First-principles data

At the ωB97M-V/C-PCM//B3LYP-D4 level, the aqueous cleavage of the Si-N bond of Si(NHSiH3)F2-NHSiH3 (a cluster model of silicon nitride) by F⁻ with NH4⁺ (3 further explicit waters, etchant at 1 mol/L, its parts already together, a second alternative to the lowest path found, associative path) (remark: this method missed its lab check; ωB97M-V's Si-N barriers are far below those from measured etch rates) shows a Gibbs energy barrier at 25 °C (largest rise from the reactants or any minimum reached first) of 59.6 kJ/mol.